Task: estimate the r2SCAN+rVV10 result for an isolated slab with 6 metal-atom layers built from bulk P21/c Hf0.5Zr0.5O2 in the (111) orientation (Hf and Zr in alternate planes, bare, doped with 2 N for O and 1 O vacancy per 49 Å² cell, dopants in the second cation layer) (remark: not checked against measurements; includes a lasting rearrangement of the host; the k-mesh can miss a band edge).
Answer: ionization potential (IP) at the face nearest the dopants 6.33 eV, ionization energy at the surface far from the dopants 7.07 eV, electron affinity of the surface near the dopants 2.37 eV, electron affinity χ on the far side of the film 3.11 eV and calculated Eg (counting any surface states) 3.96 eV